When HfWO₅ [Pmm2, #25] is calculated with TPSS, the theoretical smallest direct gap is 0.285 eV.
When CSi₉ [I4̄, #82] (sheared by +3% between the [100] and [001] axes) is calculated with DFT-PBEsol, the theoretical smallest direct gap is 0.901 eV.
We ran DFT-PBE on TaVCSi [R3m] (at 5 GPa) and found that its unit-cell parameter a is 3.010 Å, its c-axis lattice parameter is 19.35 Å, its mass per unit volume is 8.927 g/cm^3, its average nearest-neighbor distance is 2.210 Å, its shortest Si nearest-neighbour distance is 2.645 Å and its longest Si–X distance (X = first-shell neighbor) is 3.010 Å.
We ran HSE06@PBE on MgZnTe₂ [Cm, #8] and found that its theoretical smallest direct gap is 2.395 eV.
When Ta₂Nb₂MoC₅ [R3̄m, #166] ((0001) in-plane biaxial strain of +2%) is calculated with PET-MAD-S 1.6 (machine-learned potential), the E(ε) − E(0) is 10.03 meV atom⁻¹ and the average in-plane normal stress (+ tensile, − compressive) is 7.726 GPa.
We ran CHGNet 0.3.0 (machine-learned potential) on tetragonal WO3 [P4/ncc] (+3% uniaxial strain along [110], other dimensions held) (remark: doubtful) and found that its E(ε) − E(0) is 20.19 meV atom⁻¹ and its σ (uniaxial, tension positive) is 15.10 GPa.
We ran DFT-PBE on Ag₃Au [Cmmm, #65] (same cell size and shape as Ag₃In) (remark: doubtful) and found that its average vF is 12.88 10⁵ m/s.
We ran DFT-r2SCAN on In₄Al₂B₂Sb₃As₅ [Pm, #6] and found that its energy difference ΔE with respect to the Amm2 ordered configuration is 10.01 meV atom⁻¹.
We ran DFT-r2SCAN on GeTi₂O₆ [C222, #21] (remark: doubtful: it includes the strain energy of another functional's geometry) and found that its heat of formation is -2.7 eV atom⁻¹.
We ran rigid-ion Morse (force field) on SnSiO₄ [P321, #150] (remark: without LO-TO splitting) and found that its ω_max(Γ) is 1046 cm^-1.
When Ge₃Si [P3m1, #156] ((0001) biaxial strain, ε∥ = +1.5%, ε⊥ = 0) is calculated with Tersoff (force field) (remark: without LO-TO splitting), the ω_max(Γ) is 417 cm^-1.
We ran DFT-PBEsol on Ti₅Te₄ [I4/m, #87] (P = 4 GPa) and found that its theoretical Eg is 0.0 eV.